Formula  Symmetry  Case  Functional  Remark  Result
Mg3Cd2Zn3O8  P3m1  neutral Zn vacancy (site 2 of 3), 48-atom cell, from the pure elements  r²SCAN  -  E_form 6.1 eV
Al6GaInCo8  No. 69  -  PET-OMat-S (machine-learned potential)  -  K0 168 GPa
Ag2Pt7 (0001)  No. 162  film thickness 13.8 Å  SCAN+rVV10  -  density of states within about 0.2 eV of the Fermi energy 1.106 states/eV per atom
Zr2Ge  No. 157  neutral Ge monovacancy (site 2 of 2), 27 atoms per supercell  HSE06  -  density of states within about 0.4 eV of the Fermi energy 0.489 states/eV per atom
Nb2TaGe6  No. 21  -  r2SCAN+SOC  -  ΔHf -0.3 eV atom⁻¹
Mo4SSe5Te2  No. 1  neutral Mo monovacancy (site 2 of 4), 24-atom supercell, referenced to the pure elements  r2SCAN+SOC  doubtful: it includes the strain energy of another functional's geometry  E_form 3.8 eV
Cd8STe7  Amm2  -  MN12-SX  -  calculated largest gap near EF 1.266 eV; calculated electronic gap between occupied and empty levels 1.266 eV
D022 VPd3  I4/mmm  Ag substituting for Pd (site 1 of 2), 1 in 24  PBEsol  doubtful  lattice constant a 3.825 Å; cell parameter along the c axis 7.714 Å; mean distance between the dopant and its 12 nearest neighbours 2.733 Å; relative change in mean atomic volume 0.647 %